Calculated properties

PBEsol run on In2AlGaS4 in I-42m (remark: without LO-TO splitting) finished: highest zone-center phonon frequency = 446 cm-1